Computed values

HISS run on Ta5W4 (I4/mmm), (110) surface, 6.8 Å film finished: work function Φ = 5.09 eV